* HfNbFe (Imma): PET-OMat-S (machine-learned potential) lowest zone-centre optic mode frequency (negative when imaginary) 66.82 cm⁻¹
* LuSc2InN (P4/mmm): DFT (PBEsol) second-order elastic constant C33 239.3 GPa, second-order elastic constant C44 79.83 GPa, orientationally averaged unscreened plasma frequency 3.060 eV, ab-plane unscreened plasma frequency 3.037 eV, bare c-axis plasma frequency ωp,c 3.106 eV, product of resistivity and electron mean free path, averaged over directions 20.24 10⁻¹⁶ Ω m²
* MnCo2Al (Fm-3m), (111) biaxial strain, ε = +2.4%: DFT (PBEsol) DOS near EF (about ±0.2 eV) 0.572 states/eV per atom, average Fermi velocity 1.590 10⁵ m/s, spin polarization near EF 75.96 %, largest on-site spin moment 2.643 μ_B, strain energy 18.62 meV atom⁻¹, mean biaxial stress (tension positive) 10.64 GPa
* LuCuGe (P63mc): DFT-LDA atomic volume 16.8 Å3/atom
* Ca4PBiBrCl (P2/m): r2SCAN meta-GGA (remark: doubtful: the cell and its end members may not have kept one structure) mixing energy relative to Ca4PBiBr2 and Ca4PBiCl2 in the P2/m structure 10.30 meV atom⁻¹
* Sc2InYN4 (R-3m): r2SCAN meta-GGA hole effective mass (harmonic mean over directions) 0.421 mₑ
* InB3N4 (P-4m2): BLYP (remark: doubtful: it includes the strain energy of another functional's geometry) heat of formation -0.55 eV/atom
* calcium sulphide (P63/mmc), uniaxial strain ∥ [11-20]: +1%: DFT (PBEsol) strain energy 0.616 meV atom⁻¹, σ (uniaxial, tension positive) 0.878 GPa